{"formula": "amorphous HfO2 with 6.7 OH per nm²", "case": "reaction [C6H6N]* + HfCpCl3 → Cl* + [C6H6N]Hf(C5H5)Cl2 (HfCpCl3 = trichloro(cyclopentadienyl)hafnium) at a full inhibitor layer of aniline (bound by aniline + OH* → C6H6N* + H2O; 4.2 per nm²), 1.19 nm² cell", "xc": "optB88-vdW//r2SCAN+rVV10", "remark": "not checked against measurements; one patch of a glass that a learned potential made", "transition-state energy (relative to the separated reactants) [eV]": 0.57, "activation barrier (from the adsorbed state) [eV]": 1.32, "reaction energy (from the separated reactants to the adsorbed products) [eV]": -0.87, "reaction energy (from the separated reactants to the separated products) [eV]": 0.18}
{"formula": "clean W(110)", "case": "reaction Mo(cht)(CO)3 → C10H7MoO3* + H* (by C-H scission; Mo(cht)(CO)3 = tricarbonyl(cycloheptatriene)molybdenum) at a full inhibitor layer of butylphosphonic acid (bound by BuPO3H2 → PC4H10O3* + ½ H2; 5.4 per nm²), slab cell with a surface area of 1.48 nm²", "xc": "r2SCAN+rVV10", "remark": "not checked against measurements; a surface atom is drawn up, over an unknown barrier; from a constrained structure, not a true saddle; the inhibitors move aside, over an unknown barrier", "transition-state energy (relative to the separated reactants) [eV]": 9.18, "activation barrier (from the adsorbed state) [eV]": 9.85, "shift of the transition-state energy by the inhibitor (inhibited less uninhibited surface, each at its best site) [eV]": 15.29}